First-principles data

| Compound | System | Functional | Remark | Harmonic frequency [1/cm] |
|---|---|---|---|---|
| α-cristobalite SiO$_2$(101) with a single-silanol density of 4.9 nm⁻² | loss peak (mostly the Si-O stretch of O bonded to Mg and Si; the higher in wavenumber of 2 such) in the infrared difference spectrum (after less before, reacting groups only, field normal to the surface, 20 cm-1 line width) of the step Mg-O-H* + Hf(NMe2)4 → Mg-O-Hf(NMe2)3* + HNMe2 (earlier: MgCp2 binds at O-H and loses Cp as CpH, then H2O replaces the grafted group's Cp with OH, releasing CpH), 1.6 nm² cell | r²SCAN+rVV10 | such values missed their lab check in r2SCAN+rVV10; other bonds also changed, which the equation doesn't show; the product may have lower forms | 1098 |